{"compound": "Sr2TeF2", "space_group": "I4/mmm", "system": "at 300 K", "method": "r2SCAN", "size of cubic forces relative to harmonic forces in per cent for classical thermal motion": 19, "four-phonon percentage of the total scattering rate of heat-carrying phonons": 11, "percentage of lattice thermal conductivity from wave-like tunnelling": 3}
{"compound": "KCuGaF6", "space_group": "P21/c", "system": "at 300 K", "method": "r2SCAN", "size of cubic forces relative to harmonic forces in per cent for classical thermal motion": 20, "four-phonon percentage of the total scattering rate of heat-carrying phonons": 19, "percentage of lattice thermal conductivity from wave-like tunnelling": 56}
{"compound": "La2Sn2O7", "space_group": "Fd-3m", "system": "at 600 K", "method": "r2SCAN", "size of cubic forces relative to harmonic forces in per cent for classical thermal motion": 20, "four-phonon percentage of the total scattering rate of heat-carrying phonons": 9, "percentage of lattice thermal conductivity from wave-like tunnelling": 15}
{"compound": "Zr2O(PO4)2", "space_group": "Cmce", "system": "at 600 K", "method": "r2SCAN", "size of cubic forces relative to harmonic forces in per cent for classical thermal motion": 18, "four-phonon percentage of the total scattering rate of heat-carrying phonons": 29, "percentage of lattice thermal conductivity from wave-like tunnelling": 28}
{"compound": "monoclinic Sr₂MnSn₂O₈", "space_group": "C2/m, #12", "system": "300 K", "method": "r2SCAN+U", "size of cubic forces relative to harmonic forces in per cent for classical thermal motion": 15, "four-phonon percentage of the total scattering rate of heat-carrying phonons": 4, "percentage of lattice thermal conductivity from wave-like tunnelling": 2}
{"compound": "Zn4MnS5", "space_group": "P3m1", "system": "at 600 K", "method": "r2SCAN", "size of cubic forces relative to harmonic forces in per cent for classical thermal motion": 30, "four-phonon percentage of the total scattering rate of heat-carrying phonons": 39}
{"compound": "rhombohedral WTeO₆", "space_group": "R3̄, #148", "system": "600 K", "method": "r2SCAN", "size of cubic forces relative to harmonic forces in per cent for classical thermal motion": 18, "four-phonon percentage of the total scattering rate of heat-carrying phonons": 8, "percentage of lattice thermal conductivity from wave-like tunnelling": 5}
{"compound": "n = 3 Ruddlesden-Popper Ca₄Ti₃O₁₀", "system": "300 K", "method": "r2SCAN", "size of cubic forces relative to harmonic forces in per cent for classical thermal motion": 14, "four-phonon percentage of the total scattering rate of heat-carrying phonons": 15, "percentage of lattice thermal conductivity from wave-like tunnelling": 53}
{"compound": "rhombohedral CoSc₂TiO₆", "space_group": "R3, #146", "system": "300 K", "method": "r2SCAN+U", "size of cubic forces relative to harmonic forces in per cent for classical thermal motion": 15, "four-phonon percentage of the total scattering rate of heat-carrying phonons": 5, "percentage of lattice thermal conductivity from wave-like tunnelling": 6}
{"compound": "K3OI", "space_group": "Pm-3m", "system": "at 300 K", "method": "r2SCAN+rVV10", "size of cubic forces relative to harmonic forces in per cent for classical thermal motion": 27, "four-phonon percentage of the total scattering rate of heat-carrying phonons": 25, "percentage of lattice thermal conductivity from wave-like tunnelling": 12}
{"compound": "cubic CoAsS", "space_group": "P2₁3, #198", "system": "300 K", "method": "r2SCAN", "size of cubic forces relative to harmonic forces in per cent for classical thermal motion": 11, "four-phonon percentage of the total scattering rate of heat-carrying phonons": 3, "percentage of lattice thermal conductivity from wave-like tunnelling": 0.00}
{"compound": "orthorhombic Sr₂ZnBiAs", "space_group": "Cmc2₁, #36", "system": "600 K", "method": "r2SCAN+rVV10", "size of cubic forces relative to harmonic forces in per cent for classical thermal motion": 28, "four-phonon percentage of the total scattering rate of heat-carrying phonons": 13, "percentage of lattice thermal conductivity from wave-like tunnelling": 17}